First-principles data

Sb₄SeSTe₄ (Pm) was studied in vdW-DF3-opt2, where its ΔH_mix relative to Sb₂SeTe₂ (P2/m) and Sb₂STe₂ (P2/m) equals -0.236 meV/atom.